DFT results

At the DFT-LDA level, TiVS2 (010) (Pmc21, no. 26) (11.6 Å film) shows a density of electronic states g(E) within roughly 0.2 eV on either side of the Fermi level of 0.649 states/eV per atom.

According to GGA-PBE, Fe2Ni (110) (I4/mmm, no. 139) (3.5 Å film) has a density of electronic states g(E) within roughly 0.2 eV on either side of the Fermi level of 1.135 states/eV per atom, an electron spin polarization in an energy window around EF of -67.12 % and a maximum local spin moment of 2.834 μB.